Simulation summary

When Cd6MgHg5S6Te6 (P31m) is calculated with PET-OMat-S+D3(BJ) (machine-learned potential), the formation enthalpy is -0.36 eV per atom.
When the (10-10) face of WN (P63/mmc) (4.9 Å film) is calculated with PBEsol, the work function is 4.94 eV. Experimentally, WN (phase not stated) has a work function of 5 eV (capacitor top electrode material).
When the (10-10) face of wurtzite ZnSe (7.0 Å film) is calculated with PBE, the ionization potential is 5.72 eV. When ZnSe (F-43m) is measured, the ionisation energy is 6.7 eV (sum of band gap and electron affinity).
We ran r²SCAN on the (11-20) face of MgPbSeTe (R3m) (4.3 Å film) and found that its electron affinity (EA) is 3.12 eV.
We ran r²SCAN+rVV10 on BaPbRuSnO6 (I-4) and found that its near-Fermi-level density of states (DOS, window half-width ≈ 0.4 eV) is 0.221 states/eV per atom, its spin polarisation near the Fermi level is -85.93 % and its maximum local spin moment is 1.472 μB.
When Ru2Ni (P-3m1) is calculated with PBEsol, the near-Fermi-level density of states (DOS, window half-width ≈ 0.4 eV) is 1.291 states/eV per atom.
We ran rev-vdW-DF2 on MgAlB4 (Immm) and found that its near-Fermi-level density of states (DOS, window half-width ≈ 0.4 eV) is 0.135 states/eV per atom.
When Bi_Ge (2-fold site) in SnSi3C2Ge2 (Pmm2) (under +3% of biaxial strain in the (001) plane (on the ordered crystal's own axes), 25% Bi) is calculated with r²SCAN, the near-Fermi-level density of states (DOS, window half-width ≈ 0.4 eV) is 0.196 states/eV per atom.
We ran r²SCANh on Hf2ZrTiN4Br4 (Fmm2) and found that its calculated band gap E_g is 2.44 eV.
We ran PW91 on the (100) face of In2AlP3 (I-4m2) (6.1 Å film) and found that its electron affinity (EA) is 4.69 eV.
When Co4HfZrGe4 (Cmmm) is calculated with PBEsol, the theoretical density is 9.323 g cm⁻³, the mean nearest-neighbour (NN) spacing is 2.410 angstrom, the unit-cell parameter a is 5.339 angstrom, the b lattice parameter is 9.950 angstrom, the c lattice constant is 5.338 angstrom and the average distance from Ge to its 5 nearest neighbors is 2.307 angstrom.
We ran PBE+D3(BJ) on a neutral Te vacancy (site 2 of 2) in Sn2SSeTe2 (P3m1) (24-atom cell) and found that its near-Fermi-level density of states (DOS, window half-width ≈ 0.4 eV) is 0.385 states/eV per atom.
When the (11-20) surface of PtNiTe2 (R3m) (3.9 Å film) is calculated with PBEsol, the electron affinity (EA) is 4.81 eV.
We ran LDA on neutral V_N in alpha-LiSiNO (32-atom cell, from the pure elements) (remark: doubtful: it includes the strain energy of another functional's geometry) and found that its E_form is 6.49 eV.
When the (100) face of HfNi2Si2 (I4/mmm) (3.7 Å film) is calculated with PBEsol, the work function is 4.48 eV.
When a 2D slab of γ-ZnCl2 (2 layers) is calculated with r²SCAN+D3(BJ), the electron affinity (EA) is 3.35 eV.
When Sb_Si in TiSiC2 (R3m) (1 in 7) is calculated with LDA (remark: doubtful), the total magnetic moment per cell is 0.000 μB and the maximum local spin moment is 0.000 μB.
We ran PBE+D3(BJ) on a 2D slab of SnCuO2 (P4mm) (3 layers) (remark: doubtful) and found that its work function is 5.07 eV.
We ran PET-OMat-S (machine-learned potential) on the (110) face of W2CoNi (Pmmm) (10.9 Å film) and found that its surface energy per unit area is 2.52 J/m².
We ran PBEsol on InGaAl2O6 (R3) (remark: doubtful) and found that its hole conductivity effective mass (directional harmonic mean) is 1.592 m_e.
When the (010) face of Mo3WSi8 (Immm) (7.9 Å film) is calculated with PBE, the work function is 4.44 eV.
When Al4As3P (P-43m) is calculated with PBE, the highest Γ-point phonon frequency of the simulation cell is 384.8 cm-1.
When Fe4AlGaO8 (F-43m) is calculated with PET-OMat-S (machine-learned potential), the G_H is 69.59 GPa, the polycrystalline Young's modulus (Hill) is 179.8 GPa, the highest Γ-point phonon frequency of the simulation cell is 662.0 cm-1, the ΔH_mix relative to Fe2AlO4 (Fd-3m) and Fe2GaO4 (Fd-3m) is 2.013 meV atom⁻¹, the Poisson's ratio (Hill) is 0.291 and the polycrystalline longitudinal sound velocity is 6.858 km s⁻¹.
When the (111) face of L12 Ni3Fe (Pm-3m) (6.1 Å film) is calculated with PBE, the magnetization M is 1.24 μ_B/atom.